Calculated properties

a fit to the RPA's screening (on r²SCAN's bands) gives AgAlSiTe4 [I-4] a screening wavenumber of 1.17 Å⁻¹.